{"compound": "LiH2SeI", "space_group": "Pmma, orthorhombic", "method": "HSE06", "calculated E_g^dir [eV]": 4.54, "calculated band gap in the presence of spin-orbit coupling [eV]": 4.06, "calculated smallest same-k valence-to-conduction gap with SOC [eV]": 4.23}